First-principles data

We ran DFT-HSE06 on strontium arsenide [R3̄c, rhombohedral] and found that its average electron effective mass is 0.20 m0.
We ran rSCAN on MnFePtNi [P4mm] (at 6 GPa) (remark: not the ground state) and found that its net magnetic moment μ is 2.02 μ_B/atom.
When cubic tin dioxide [Pa3̄, cubic] (shear strain of +2.25% between the [110] and [001] directions) is calculated with DFT-HSE06, the ⟨dNN⟩ is 2.070 angstrom, the shortest O nearest-neighbour distance is 2.062 angstrom and the longest O–X distance (X = first-shell neighbor) is 2.099 angstrom.
We ran DFT-r2SCAN on SrLi₄Ge₃ [P4/mmm, tetragonal] (fixed SrMg₄Ge₃ cell) and found that its density of electronic states g(E) within roughly 0.2 eV on either side of the Fermi level is 0.481 states/eV per atom.